Computed values

compound; symmetry; case; method; remark; result
Pb2CuTeO6; I4/m; N_O center (1-fold site), site fraction 1/30; r2SCAN; -; "net spin moment of the cell 6 μB; largest spin moment on one atom 0.692 μB"
Ba3CdF8; Pm; neutral Va_F center (site 6 of 8), calculated in a cell of 24 atoms; PBE; doubtful; "net spin moment of the cell 0.259 μB; largest spin moment on one atom 0.106 μB"
C15 NbCo2; Fd-3m; neutral Co vacancy, 24-atom cell; PBE; doubtful; "net spin moment of the cell 0.029 μB; largest spin moment on one atom 0.004 μB"
ordered Sn0.25Si0.25Ge0.5; P3m1; Sb_Ge center (site 1 of 6), site fraction 1/18; r2SCAN; doubtful; "net spin moment of the cell 0.176 μB; largest spin moment on one atom 0.011 μB"
Hf3ZrS7Se; P1; vanadium on the Hf site (site 2 of 3), site fraction 1/6; LDA; doubtful; "net spin moment of the cell 0.999 μB; largest spin moment on one atom 0.976 μB"
MgMnMo2N4; P-3m1; Cu_Mg center, site fraction 1/4; HSE06; doubtful; net spin moment of the cell 19 μB
AlB2N3; I-4m2; Cd_Al center, site fraction 1/5; PBEsol; -; "net spin moment of the cell 0.999 μB; largest spin moment on one atom 0.092 μB"
C15b ZrNi5; -; Pd_Ni center (6-fold site), 20% Pd substitution; PBEsol; -; "net spin moment of the cell 0.463 μB; largest spin moment on one atom 0.276 μB"
YAl2N3; Cmc21; Zn substituting for Al, 25% Zn; PBE; -; "net spin moment of the cell 0.958 μB; largest spin moment on one atom 0.094 μB"
M'-type yttrium tantalate; -; N_O center (3-fold site), 6.25% N substitution; PBE; -; "net spin moment of the cell 1 μB; largest spin moment on one atom 0.541 μB"
cadmium chromium sulfide; I4_1/amd; Fe_Cd center, site fraction 1/4; r2SCAN; -; "net spin moment of the cell 28 μB; largest spin moment on one atom 3.419 μB"
zinc-blende boron phosphide; -; neutral Va_P center, calculated in a cell of 54 atoms; rSCAN; -; "net spin moment of the cell 0.926 μB; largest spin moment on one atom 0.100 μB"